Formula & Symmetry & Case & Method & Result & experimental value \\
\hline
NiIr5 & P-6m2 & - & TPSS & cell volume per atom 13.8 Å³/atom & - \\
Ti2TaMoAl12 & P4/mmm & +1.5% shear strain between [110] and [001] & r²SCAN & average DOS within approximately ±0.4 eV of the Fermi level 0.285 states/eV per atom; E(ε) − E(0) 1.236 meV per atom; shearing stress 1.710 GPa & - \\
ordered MoS1.5Se0.5 & P3m1 & external pressure of 1.5 GPa & PBE+D3(BJ) & cell volume per atom 17.4 Å³/atom & - \\
MoTiSe2Te2 & Pm & external pressure of 1.5 GPa & PBE+D3(BJ) & average DOS within approximately ±0.4 eV of the Fermi level 0.632 states/eV per atom & - \\
Ba2PrSbO6 & Fm-3m & - & PBEsol & lattice parameter along the a axis 8.550 angstrom; density 6.729 g/cm³; average distance from each atom to its closest neighbor 2.241 angstrom; minimum first-shell distance around Sb 2.013 angstrom; longest Sb–neighbour distance in the first coordination sphere 2.013 angstrom & a = 8.572 Å, density 6.676 g/cm³ \\
InAlPSb & P3m1 & -1% biaxial strain in the (10-10) plane & PW91 & average DOS within approximately ±0.2 eV of the Fermi level 0.068 states/eV per atom; E(ε) − E(0) 1.858 meV per atom; average in-plane stress (σ_xx + σ_yy)/2 (tensile > 0) -1.031 GPa & - \\
ordered PbHf0.5Ti0.5O3 & P4/mmm & - & LDA & calculated energy band gap 1.61 eV & - \\
Zn2NBr & - & two-dimensional structure, biaxial strain ε_∥ = -2% & PET-OMat-S (machine-learned potential) & lowest zone-center optical phonon frequency (negative if imaginary) 70.54 cm^-1 & - \\